First-principles data

HSE06 gives interstitial H near the interface of SiO2 on Si0.75Ge0.25(001) strained to Si (0.9 Å deep in Si0.75Ge0.25 from interface 2, bonded to 2 Si in the +1 charge state and to 1 Si in the -1 state) (remark: one site in one model; a metastable level; this method missed its lab check) a vertical trap level above EV of Si0.75Ge0.25, charge state 0 → +1 of 0.50 eV, an energy gained by relaxing the defect in charge state +1 from the geometry of charge state 0 of 0.26 eV and a total mass-weighted displacement, +1/0 of 1.9 amu^½ Å.

HSE06 gives interstitial H near the interface of pseudomorphic Si0.75Ge0.25 on Si(001) (1.3 Å into the Si0.75Ge0.25 from interface 1, bonded to 2 Si at charge +1, bonded to 1 Si at charge -1) (remark: one site in one model; a metastable level; this method missed its lab check; includes rebonding) a vertical trap level above EV of Si0.75Ge0.25, charge state -1 → 0 of 0.11 eV, an energy gained by relaxing the defect in charge state 0 from the geometry of charge state -1 of 0.23 eV and a total mass-weighted displacement, 0/-1 of 6.2 amu^½ Å.

HSE06 gives a Si dangling bond (backed by one Ge, one O and one Si) near the interface of HfO2/SiO2 on Si0.75Ge0.25(001) strained to Si (0.6 Å into the Si0.75Ge0.25 from interface 1, the upper (001) face of Si0.75Ge0.25 against SiO2) (remark: one site in one model; this method failed its lab check on Si and SiC) a vertical trap level above EV of Si0.75Ge0.25, charge state +1 → 0 of 0.73 eV, an energy gained by relaxing the defect in charge state 0 from the geometry of charge state +1 of 0.47 eV, a vertical trap level above EV of Si0.75Ge0.25, charge state 0 → +1 of -0.04 eV, an energy gained by relaxing the defect in charge state +1 from the geometry of charge state 0 of 0.31 eV and a total mass-weighted displacement, +1/0 of 2.9 amu^½ Å.